Simulation summary

compound, case, theory, remark, Bader atomic charge q(Hf) in the electronic ground state [e], "final-state Bader charge of Hf, including the core-hole charge [e]"
hydroxylated m-HfO2(-111) with terminal and bridging OH coverages of 2.3 and 2.3 nm⁻², "surface Hf atom (bonded to 6 O, and to O of the adsorbate; 1.9 Å below the adsorbate-free surface's top heavy atom) beside the adsorbed product of the step O-Ta(NMe2)4* + H2O → O-Ta(NMe2)3(OH)* + HNMe2 (earlier: Ta(NMe2)5 binds at O-H and loses NMe2 as HNMe2), coverage = 0.76/nm2", r²SCAN on r²SCAN+rVV10 geometries, the product may have lower forms, 2.65, 2.80